Calculated properties

t-ZrO₂:La (P42/nmc) with 6.25% La on the cation sublattice and 1.56% charge-compensating V_O on the O sublattice, epitaxially strained to the (111) plane of the polar phase at -2% biaxial strain, in its own lowest-energy orientation, single Zr₃₀La₂O₆₃ SQS
functional: LDA
remark: the same calculation in r2SCAN+rVV10 missed its lab check
energy relative to the polar orthorhombic Pca2_1 film: -41.7 meV per formula unit

t-HfO₂:Er (P42/nmc) with 6.25% Er on the cation sublattice and 1.56% charge-compensating V_O on the O sublattice, epitaxially strained to the (111) plane of the polar phase at +2% biaxial strain, in its own lowest-energy orientation, single Hf₃₀Er₂O₆₃ SQS
functional: PBEsol
remark: the same calculation in r2SCAN+rVV10 missed its lab check; the tetragonal cell is distorted, and is tetragonal only on average
energy relative to the polar orthorhombic Pca2_1 film: 10.0 meV per formula unit

t-HfO₂:Gd (P42/nmc) with 6.25% Gd on the cation sublattice and 1.56% charge-compensating V_O on the O sublattice, epitaxially strained to the (111) plane of the polar phase at 0% biaxial strain, in its own lowest-energy orientation, single Hf₃₀Gd₂O₆₃ SQS
functional: PBEsol
remark: the same calculation in r2SCAN+rVV10 missed its lab check; the tetragonal cell is distorted, and is tetragonal only on average
energy relative to the polar orthorhombic Pca2_1 film: 34.3 meV per formula unit

antipolar orthorhombic (Pbca) HfO2 with La on 6.25% of the cation sites and compensating vacancies on 1.56% of the O sites, clamped to the polar phase's (111) plane at +2% biaxial strain, in its own lowest orientation, one quasi-random Hf30La2O63 cell
functional: LDA
remark: not checked against measurements
energy relative to the polar orthorhombic Pca2_1 film: -13.4 meV per formula unit

polar orthorhombic HfO₂ (space group 29) with cation-site Lu at 6.25% and compensating O vacancies on 1.56% of the O sublattice, epitaxially strained to the (111) plane of the polar phase at 0% biaxial strain, in its own lowest-energy orientation, single Hf₃₀Lu₂O₆₃ SQS
functional: r2SCAN
remark: not checked against measurements
energy relative to the polar orthorhombic Pca2_1 film: 0.0 meV per formula unit

P21/c Hf₀.₅Zr₀.₅O₂ with 6.25% of the cations replaced by Ba, charge-balanced by O vacancies at 3.12% site concentration, epitaxially strained to the (001) plane of the polar phase at -2% biaxial strain, in its own lowest-energy orientation, single Hf₁₅Zr₁₅Ba₂O₆₂ SQS
functional: PBEsol
remark: not checked against measurements
energy relative to the polar orthorhombic Pca2_1 film: -20.0 meV per formula unit

Nd-doped antipolar orthorhombic Pbca HfO₂ with 6.25% Nd on the cation sites and 1.56% charge-compensating O vacancies on the O sites, epitaxially strained to the (001) plane of the polar phase at -2% biaxial strain, in its own lowest-energy orientation, single Hf₃₀Nd₂O₆₃ SQS
functional: r2SCAN+rVV10
remark: not checked against measurements
energy relative to the polar orthorhombic Pca2_1 film: -42.0 meV per formula unit

t-HfO₂:Sc (P42/nmc) with 12.5% Sc on the cation sublattice and 3.12% charge-compensating V_O on the O sublattice, epitaxially strained to the (001) plane of the polar phase at +2% biaxial strain, in its own lowest-energy orientation, single Hf₂₈Sc₄O₆₂ SQS
functional: LDA
remark: the same calculation in r2SCAN+rVV10 missed its lab check; the tetragonal cell is distorted, and is tetragonal only on average
energy relative to the polar orthorhombic Pca2_1 film: 16.9 meV per formula unit

antipolar orthorhombic (Pbca) Hf0.5Zr0.5O2 with Y on 12.5% of the cation sites and compensating vacancies on 3.12% of the O sites, clamped to the polar phase's (001) plane at 0% biaxial strain, in its own lowest orientation, one quasi-random Hf14Zr14Y4O62 cell
functional: HSE06 on r2SCAN+rVV10 geometries
remark: not checked against measurements
energy relative to the polar orthorhombic Pca2_1 film: 1.2 meV per formula unit

Al-doped antipolar orthorhombic Pbca HfO₂ with 12.5% Al on the cation sites and 3.12% charge-compensating O vacancies on the O sites, epitaxially strained to the (111) plane of the polar phase at -2% biaxial strain, in its own lowest-energy orientation, single Hf₂₈Al₄O₆₂ SQS
functional: LDA
remark: not checked against measurements; a more distorted form of the stress-free polar phase is lower
energy relative to the polar orthorhombic Pca2_1 film: -32.4 meV per formula unit

Y-doped antipolar orthorhombic Pbca HfO₂ with 6.25% Y on the cation sites and 1.56% charge-compensating O vacancies on the O sites, epitaxially strained to the (001) plane of the polar phase at 0% biaxial strain, in its own lowest-energy orientation, single Hf₃₀Y₂O₆₃ SQS
functional: PBEsol
remark: not checked against measurements
energy relative to the polar orthorhombic Pca2_1 film: -10.5 meV per formula unit

t-ZrO₂:Er (P42/nmc) with 6.25% Er on the cation sublattice and 1.56% charge-compensating V_O on the O sublattice, epitaxially strained to the (001) plane of the polar phase at -2% biaxial strain, in its own lowest-energy orientation, single Zr₃₀Er₂O₆₃ SQS
functional: r2SCAN+rVV10
remark: this method missed its lab check
energy relative to the polar orthorhombic Pca2_1 film: -13.9 meV per formula unit

ZrO₂, tetragonal, S.G. P42/nmc, lattice-matched to the polar phase's (011) plane under +2% biaxial strain, in its own preferred orientation by energy
functional: r2SCAN
remark: the same calculation in r2SCAN+rVV10 missed its lab check
energy relative to the polar orthorhombic Pca2_1 film: 37.7 meV per formula unit

P21/c ZrO₂ with 6.25% of the cations replaced by Ba, charge-balanced by O vacancies at 3.12% site concentration, epitaxially strained to the (001) plane of the polar phase at +2% biaxial strain, in its own lowest-energy orientation, single Zr₃₀Ba₂O₆₂ SQS
functional: r2SCAN
remark: not checked against measurements
energy relative to the polar orthorhombic Pca2_1 film: -35.8 meV per formula unit

Mg-doped antipolar orthorhombic Pbca Hf₀.₅Zr₀.₅O₂ with 6.25% Mg on the cation sites and 3.12% charge-compensating O vacancies on the O sites, epitaxially strained to the (111) plane of the polar phase at +2% biaxial strain, in its own lowest-energy orientation, single Hf₁₅Zr₁₅Mg₂O₆₂ SQS
functional: r2SCAN
remark: not checked against measurements
energy relative to the polar orthorhombic Pca2_1 film: -3.2 meV per formula unit

t-HfO₂:Y (P42/nmc) with 12.5% Y on the cation sublattice and 3.12% charge-compensating V_O on the O sublattice, epitaxially strained to the (111) plane of the polar phase at 0% biaxial strain, in its own lowest-energy orientation, single Hf₂₈Y₄O₆₂ SQS
functional: HSE06 on r2SCAN+rVV10 geometries
remark: the same calculation in r2SCAN+rVV10 missed its lab check; the tetragonal cell is distorted, and is tetragonal only on average
energy relative to the polar orthorhombic Pca2_1 film: -4.6 meV per formula unit

P21/c monoclinic phase of HfO₂ with Y dopants on 6.25% of cation sites and Ta co-dopants on 6.25%, epitaxially strained to the (001) plane of the polar phase at 0% biaxial strain, in its own lowest-energy orientation, single Hf₂₈Y₂Ta₂O₆₄ SQS
functional: HSE06 on r2SCAN+rVV10 geometries
remark: not checked against measurements
energy relative to the polar orthorhombic Pca2_1 film: -51.0 meV per formula unit

Pca2₁ HfO₂ with an uncompensated oxygen-vacancy concentration of 3.12% of the O sublattice, epitaxially constrained to the polar phase's -2% biaxially strained (001) plane, in its own most stable orientation, Hf₃₂O₆₂ cell
functional: PBEsol
remark: not checked against measurements
energy relative to the polar orthorhombic Pca2_1 film: -19.3 meV per formula unit

orthorhombic antipolar polymorph of Hf₀.₅Zr₀.₅O₂ with Pbca symmetry, epitaxially strained to the (101) plane of the polar phase at +1% biaxial strain, in its own lowest-energy orientation, single Hf₁₆Zr₁₆O₆₄ SQS
functional: HSE06 on r2SCAN+rVV10 geometries
remark: not checked against measurements
energy relative to the polar orthorhombic Pca2_1 film: -6.3 meV per formula unit

antipolar Pbca phase of Hf₀.₅Zr₀.₅O₂ with 12.5% Ce substitution on the cation sublattice, epitaxially strained to the (111) plane of the polar phase at 0% biaxial strain, in its own lowest-energy orientation, single Hf₁₄Zr₁₄Ce₄O₆₄ SQS
functional: PBEsol
remark: not checked against measurements
energy relative to the polar orthorhombic Pca2_1 film: -3.3 meV per formula unit

polar orthorhombic HfO₂ (space group 29) with cation-site Sc at 6.25% and compensating O vacancies on 1.56% of the O sublattice, epitaxially strained to the (111) plane of the polar phase at +3% biaxial strain, in its own lowest-energy orientation, single Hf₃₀Sc₂O₆₃ SQS
functional: HSE06 on r2SCAN+rVV10 geometries
remark: not checked against measurements
energy relative to the polar orthorhombic Pca2_1 film: 0.0 meV per formula unit

non-polar orthorhombic (Pbcn) Hf0.5Zr0.5O2 with Ti on 12.5% of the cation sites, clamped to the polar phase's (111) plane at +2% biaxial strain, in its own lowest orientation, one quasi-random Hf14Zr14Ti4O64 cell
functional: HSE06 on r2SCAN+rVV10 geometries
remark: not checked against measurements
energy relative to the polar orthorhombic Pca2_1 film: -11.8 meV per formula unit

antipolar orthorhombic (Pbca) ZrO2 with Sn on 6.25% of the cation sites, clamped to the polar phase's (001) plane at -2% biaxial strain, in its own lowest orientation, one quasi-random Zr30Sn2O64 cell
functional: HSE06 on r2SCAN+rVV10 geometries
remark: not checked against measurements
energy relative to the polar orthorhombic Pca2_1 film: -27.8 meV per formula unit

monoclinic (P21/c) Hf0.5Zr0.5O2 with Ca on 6.25% of the cation sites and compensating vacancies on 3.12% of the O sites, clamped to the polar phase's (001) plane at +2% biaxial strain, in its own lowest orientation, one quasi-random Hf15Zr15Ca2O62 cell
functional: HSE06 on r2SCAN+rVV10 geometries
remark: not checked against measurements
energy relative to the polar orthorhombic Pca2_1 film: -79.1 meV per formula unit